{"formula": "YAuTe2", "sg": "Ima2", "xc": "r²SCAN+rVV10 and r²SCAN", "C44 [GPa]": 18.0, "C55 [GPa]": 21.9, "C66 [GPa]": 53.4}